With r2SCAN ΔSCF on r2SCAN+rVV10 geometries, we obtain for a surface Si atom (bonded to O and 2 C, and to O of the adsorbate; 1.2 Å below the adsorbate-free surface's top heavy atom) beside reacted EtCOOH (turned into C4H9O2 (with CH3 from the slab, on Si)) on amorphous SiO2 with surface densities of 2.1 OSi(CH3)3 and 2.1 OH per nm² (0.69 nm⁻² coverage) (remark: its lab check passed, but had no case like this; one small patch, and a learned potential made the glass; the surface is metastable, as it has a lower form; other products may be lower) a Si 2p3/2 binding energy (referenced to the vacuum level of the adsorbate-free surface, calibrated to one measured line) of 106.21 eV, a silicon 2p3/2 core-electron binding energy shift (ΔCEBE) from the same level in the substrate of -2.17 eV, a Si 2p3/2 XPS shift due to initial-state effects, measured from the substrate's own peak of -1.96 eV and a relaxation contribution to the Si 2p3/2 chemical shift with respect to the substrate peak of -0.21 eV.